Q: What does r²SCAN+U give for RbAgCeBr₅ (#15)?
A: The magnetization M is 0.12 Bohr magnetons per atom.

Q: What does r²SCAN give for HfZr3Sb2 (P-4m2) (remark: metallic, and in good metals electrons carry most of the heat)?
A: The bulk/shear modulus ratio is 3.67, the longitudinal speed of sound is 4.31 km/s, the transverse elastic wave velocity v_t is 1.93 km/s, the Debye-averaged speed of sound is 2.18 km/s, the Debye characteristic temperature is 230 K and the minimal lattice thermal conductivity (k_min) is 0.57 W/m·K.

Q: What does r²SCAN give for Ba3B10O17Br2 (C2/c)?
A: The n(Br 4p) per atom summed over filled states is 5.7 and the VBM-referenced center of mass of the occupied Br 4p partial DOS is -0.55 eV.

Q: What does r²SCAN give for Pt₅AlGe (#123)?
A: The EFG V_zz (Al) is -0.31 ×10²¹ V/m², the Al-site field-gradient asymmetry parameter is 0.00, the magnitude of the Al quadrupole coupling constant is 1.11 MHz, the highest pure quadrupole resonance frequency of aluminum is 0.333 MHz, the EFG V_zz (Ge) is 1.22 ×10²¹ V/m² and the Ge-site field-gradient asymmetry parameter is 0.00.